Simulation summary

ScNi₃Zn₂O₈ (R-3m, No. 166) | r2SCAN meta-GGA | energy of formation: -1.72 eV per atom
Li₂SnO₆H₆ (P-3, No. 147) | r²SCAN+rVV10 | density: 3.38 g/cm³ | energy above competing phases: 10 meV/atom | cohesive energy: 4.03 eV/atom